Simulation summary

## orthorhombic-I hafnia [Pbca, #61], +1% uniaxial strain along [100]
PBEsol results
calculated VBM–CBM gap: 4.2 eV
expt.: unstrained HfO2 (phase not stated): band gap = 5.68 eV (approximate value)

## BiAg2SrBaSb [Imm2, #44]
LDA results
remark: doubtful: it includes the strain energy of another functional's geometry
ΔE_f: -0.7 eV atom⁻¹

## C12H14Cl2N2O8 [P-1, #2]
r²SCAN+D3(BJ) results
ΔE_f: -0.1 eV atom⁻¹

## Sr2Sc2O5 [P4/mmm]
HSE06 results
unit-cell parameter a: 4.062 Å
lattice constant c: 7.852 Å
crystal density: 4.423 g/cc
average nearest-neighbour interatomic distance: 2.175 Å
d_min(Sc–first shell): 1.954 Å
maximum first-shell Sc–neighbour separation r_max: 2.058 Å

## La2AsSe [C2/c]
HSE06 results
remark: doubtful: it includes the strain energy of another functional's geometry
energy difference ΔE with respect to the Pmmn ordered configuration: -5.027 meV per atom

## C8H7Cl4N2O2 [P21/m, #11]
HSE06+D3(BJ) results
calculated VBM–CBM gap: 0.0 eV

## MnRe2O8 (manganese(II) perrhenate) [P-3m1, #164], +0.5% biaxial strain in the (0001) plane
r²SCAN+rVV10 results
remark: not the ground state
largest local spin magnetic moment μ_spin: 4.288 μ_B
energy relative to the unstrained structure: 0.131 meV per atom
mean in-plane stress (negative in compression): 0.271 GPa

## Bi2Se [P-3m1, #164]
r²SCAN+rVV10 results
average volume per atom: 32 Å^3/atom

## C26H12Te8 [P-1, #2]
PBEsol+D3 results
remark: doubtful
electron effective mass: 2.84 m_0

## Cs2La2SSe3 [P3m1]
r²SCAN results
calculated min. direct gap: 2.875 eV

## NiZrGe [P4/nmm, #129], at 10 GPa
optPBE-vdW results
average DOS within approximately ±0.2 eV of the Fermi level: 0.486 states/eV per atom

## CF3I [Cmce, #64], at 1.5 GPa
HISS results
electron effective mass: 4.76 m_0